Simulation summary

Task: estimate the BEEF-vdW on rev-vdW-DF2 geometries result for an ordered monolayer of the sulfonic acid C6H6O3S (R-SO3H → RSO3* + ½ H2, R = phenyl) on pristine Pt(111) (4.28 molecules per nm², 2 per cell) (remark: not checked against measurements).
Answer: work function of the uncoated surface 5.92 eV

Q: What does G0W0@ωB97X-D3(BJ)//ωB97X-D3(BJ) give for gaseous Hf(MeCp)2 (name: bis(methylcyclopentadienyl)hafnium) (remark: not checked against measurements; a ground state's spin is unsure)?
A: The binding energy of occupied level 19 (counted from the highest, with levels of like energy grouped) is 22.2 eV, the binding energy of occupied level 20 (counted from the highest, with levels of like energy grouped) is 23.7 eV, the binding energy of occupied level 21 (counted from the highest, with levels of like energy grouped) is 26.7 eV, the binding energy of occupied level 22 (counted from the highest, with levels of like energy grouped) is 38.0 eV and the binding energy of occupied level 23 (counted from the highest, with levels of like energy grouped) is 38.9 eV.

Q: What does r2SCAN+rVV10 give for Zr(NMe2)4 adsorbed on hydroxylated monoclinic HfO2(001), with 7.6 bridging OH per nm² (coverage 0.95 per nm², intact) (remark: not checked against measurements; at best metastable, as a reacted form is lower in r2SCAN+rVV10)?
A: The adsorption energy (negative if bound) is -2.46 eV.

Task: estimate the r2SCAN+rVV10//rev-vdW-DF2 result for the O3 adsorbate on Rh(211) precovered with ethylcyclopentadienyl at an areal density of 1.7 nm⁻² (1.78 nm² cell) (remark: the same calculation in rev-vdW-DF2 missed its lab check on clean surfaces; the energy of spin polarization is rev-vdW-DF2's; includes a transfer of charge that depends on the cell, and is probably overstated; an adsorbed state may be short-lived; only a state on top of the layer, and a chemisorbed one may have been missed; it may split as it lands; the slab's lower magnetic state isn't used).
Answer: adsorption energy (negative if bound) -0.85 eV